First-principles data

Mg(HSO4)2·H2O (#14) / r²SCAN+rVV10 shifted to the HSE06 gap / refractive index at long wavelengths 1.56 / electronic permittivity 2.43 / refractive index at 589 nm 1.57 / birefringence at long wavelengths 0.036 / birefringence at 589 nm 0.037 / Abbe number 93
YSc4Mg (#123) / r²SCAN / nearest neighbours (Sc–Mg) 3.15 Å / nearest neighbours (Sc–Sc) 3.18 Å / nearest neighbours (Y–Sc) 3.42 Å
Y2Si (#63) / r²SCAN / plasma frequency 1.73 eV / rms Fermi velocity 3.37 ×10⁵ m/s / resistivity times mean free path 58.3 ×10⁻¹⁶ Ω m² / lowest plasma frequency 1.46 eV / highest plasma frequency 1.97 eV / resistivity times mean free path along best axis 44.8 ×10⁻¹⁶ Ω m²
V3Cr2Ni (P4/mmm) / r²SCAN / states at the Fermi level 0.70 per eV per atom
CsAg2MoCl8 (P-1) / r²SCAN+U+rVV10 / magnetisation 0.037 T / spin polarisation at Fermi level 89 %
Na2Co2MnO6 (C2/m) / r²SCAN+U / energy above hull 0.0 meV/atom / density 4.65 g/cm³
Cs2AgYBr6 (Fm-3m) / r²SCAN + spin-orbit coupling / valence spin splitting 0.00 meV / valence spin splitting coefficient α 0.00 eV Å / conduction spin splitting 0.00 meV / conduction spin splitting coefficient α 0.00 eV Å
Cs2Pd2RhS4 (#69) / HSE06 / sizes of the largest moments within atomic spheres (Rh) 0.70 μB
LiBaAlF6 (#14) / r²SCAN / quadrupole coupling size (Ba) 52.6 MHz / highest NQR line (Ba) 29.0 MHz / field gradient Vzz (Al) 0.53 ×10²¹ V/m² / field gradient's asymmetry (Al) 0.82 / quadrupole coupling size (Al) 1.86 MHz / highest NQR line (Al) 0.508 MHz
Fe9Ge (#12) / r²SCAN / nearest neighbours (Fe–Fe) 2.45 Å / nearest neighbours (Fe–Ge) 2.49 Å
Th2Mn2Ge2C (C2/m) / r²SCAN / volume 19.0 Å³/atom
Y3Te2S (#139) / r²SCAN+rVV10 / reflectance (450 nm) 18 % / reflectance (550 nm) 28 % / reflectance (633 nm) 56 % / reflectance (650 nm) 60 %
RaPb5S6 (#12) / r²SCAN + spin-orbit coupling / valence spin splitting 0.00 meV / valence spin splitting coefficient α 0.00 eV Å / conduction spin splitting 0.00 meV / conduction spin splitting coefficient α 0.00 eV Å
Cu3CdCl8 (#12) / r²SCAN+U+rVV10 / mean Bader charge (Cu) 1.02 e / mean Bader charge (Cd) 1.20 e / mean Bader charge (Cl) -0.53 e
CaUBr6 (#15) / r²SCAN+rVV10 / electron mass (along b) 18 m_e / electron mass (at 4° from the normal to the bc plane) 21 m_e
C28H24N6NiO4S4 (P-1) / r²SCAN+rVV10 / electron mass (at 20° from c) 3.9 m_e / electron mass (at 20° from the normal to the ac plane) 6.8 m_e